First-principles data

crystal & space group & system & method & remark & electrical resistivity in the T → 0 limit [μΩ-cm] & concentration-normalised residual resistivity of the defects [μΩ cm per % of sites] \\
\hline
NiSi & Pnma & randomly placed Si vacancies, 12.0 per 100 lattice sites, or 24% of the Si sites, atoms at rest, averaged over directions & PBEsol + Kubo-Greenwood & not checked against measurements; the lattice partly rebuilt itself on relaxing; a cell changed shape, which a film might not allow & 151 & 13 \\
Ru & P63/mmc, no. 194 & H atoms dispersed at random in the lattice interstices, mean over directions with stationary atoms, 12.0 defects for every 100 sites of the host lattice & r²SCAN + Kubo-Greenwood on PBEsol geometries & not checked against measurements & 3.4 & 0.28 \\